Simulation summary

We ran r²SCAN on AlNb6Ta [Pm-3] and found that its Fermi-level density of states is 0.86 per eV per atom.

We ran r²SCAN on CCe2Cr2Si2 [C2/m] and found that its Fermi-level density of states is 0.76 per eV per atom.

When Ge3Rh2RuSc3 [Amm2] is calculated with r²SCAN, the Fermi-level density of states is 0.36 per eV per atom.

When Ta5W3 [Cmmm] is calculated with r²SCAN, the Fermi-level density of states is 0.89 per eV per atom.

We ran r²SCAN on TiV2W [P4/mmm] and found that its Fermi-level density of states is 0.84 per eV per atom.

When FePtV2 [P4/mmm] is calculated with r²SCAN, the Fermi-level density of states is 0.80 per eV per atom.

We ran r²SCAN on CoRhPt2 [P4mm] and found that its Fermi-level density of states is 0.84 per eV per atom.

We ran r²SCAN on Ag4CaIn2Zn [R-3m] and found that its Fermi-level density of states is 0.34 per eV per atom.

When TiTa2S6 [C2/m] is calculated with r2SCAN+rVV10, the Fermi-level density of states is 0.41 per eV per atom.

We ran r²SCAN on CoGa2Y5 [Pbam] and found that its Fermi-level density of states is 0.50 per eV per atom.

We ran r²SCAN on Cu2Mn3Pd7 [Fmmm] and found that its Fermi-level density of states is 0.35 per eV per atom.

We ran r²SCAN on S3Se2Y6Zn [C2/m] and found that its Fermi-level density of states is 0.34 per eV per atom.